Au2O3 (space group Fdd2) / PBE / density: 10.54 g/cm³ / cohesive energy: 3.16 eV/atom; vs experiment: density = 10.61 g/cm³
ZrNbOs2 (space group Fm-3m) / r2SCAN / theoretical band gap: 0.00 eV
La2MnSi2H2 (space group Cmcm) / r2SCAN / volume: 17.7 Å³/atom
Li7N2F (space group Cmcm) / r2SCAN / energy of formation: -0.95 eV/atom
ScMoBr6 (space group Pmma) / r²SCAN+U / energy of formation: -1.39 eV/atom
CaCO3 (calcium carbonate) (space group Pna21) / r2SCAN / net moment: 0.00 μB/atom
Cs2SiP2 (space group Ibam) / PBE / density: 3.44 g/cm³ / energy above competing phases: -126 meV/atom / cohesive energy: 3.10 eV/atom
LaNpF6 (space group Amm2) / r2SCAN (remark: the magnetic order is undecided) / largest atomic moment: 3.51 μB / magnetisation: 0.43 T / lead of parallel spins over the best other order: 0.0 meV per magnetic atom
C1b MnPtSb / r2SCAN / shear modulus: 35 GPa / Young's modulus: 96 GPa
Ge2SeS (space group R3m) / r²SCAN+rVV10 / energy of formation: -0.19 eV/atom
BaAgSn (space group P63/mmc) / r2SCAN / shear modulus: 12 GPa / Young's modulus: 33 GPa
RbCuF4 (space group I4/mcm) / r2SCAN / density: 4.33 g/cm³ / energy above competing phases: -19 meV/atom / cohesive energy: 3.56 eV/atom
KTiO2 (space group R-3m), double counting: following, kelvin: 600 / PBEsol+DMFT at 600 K, paramagnetic / paramagnet's gap by DMFT: 0.0 eV / mass enhancement by DMFT: 2.5 / electronic heat capacity coefficient γ by DMFT, per formula unit: 18.0 mJ/(mol K²) / paramagnet's largest lasting local moment along one axis by DMFT: 0.6 μB / largest instantaneous local moment along one axis by DMFT: 1.34 μB
HgPdF6 (space group R-3) / HSE06 / theoretical band gap: 3.67 eV
Ba5Ni5F29 (space group P1) / r²SCAN+U (remark: the magnetic order is undecided) / largest atomic moment: 0.88 μB / magnetisation: 0.02 T / lead of parallel spins over the best other order: 0.0 meV per magnetic atom
ScNi4B2 (space group C2/c) / r2SCAN / mismatch between the filled Ni d states and palladium's: 0.35 eV